Calculated properties

formula  symmetry  lab value  functional  ΔE_f [eV per atom]
ruthenium monosilicide  Pm-3m, No. 221  RuSi (phase not stated): formation enthalpy = -84.098 kJ/mol, or -0.43581 eV/atom  r2SCAN meta-GGA  -0.65